Simulation summary

With GGA-PBEsol, we obtain for a (11-20) film of FrZnBi (about 9 Å thick, with P for the outermost Bi) an EA of 2.4 eV.
Calculations on KLaGeSe4 (space group P21) with GGA-PBEsol yield a calculated largest gap near E_F of 1.536 eV and a calculated gap between the highest occupied and lowest unoccupied levels of 1.536 eV.
With HSE, we obtain for the (11-20) face of Ni3AuSn6 (space group R-3m, No. 166) (8.5 Å film) a near-Fermi-level density of states (DOS, window half-width ≈ 0.2 eV) of 0.324 states/eV per atom.
Calculations on a neutral V_Al center (site 1 of 6) in Al3PAsSb (space group P1, No. 1) (48-atom cell, from the pure elements) with GGA-PBEsol (remark: doubtful) yield a formation energy E_f of 3.5 eV.
With AM05, we obtain for a Ca_Y center in M'-YTaO4 (space group P2/c, No. 13) (1 in 4) (remark: doubtful: the moment doesn't fit the electron count, so bands are partly filled on this k-mesh) a total magnetic moment per cell of 0.720 Bohr magnetons and a highest spin magnetic moment among all atomic sites of 0.050 Bohr magnetons.
With GGA-PBEsol, we obtain for Hf2Mo3Cr (space group R-3m, No. 166) a near-Fermi-level density of states (DOS, window half-width ≈ 0.4 eV) of 0.635 states/eV per atom.
With WC, we obtain for the (100) face of Au3Sn4 (space group C2/m, No. 12) (7.5 Å film) (remark: doubtful: it includes the strain energy of another functional's geometry) a surface energy σ of 1.0 J m-2.
With TASK, we obtain for Mg12Sc (space group I4/mmm) a near-Fermi-level density of states (DOS, window half-width ≈ 0.4 eV) of 0.382 states/eV per atom.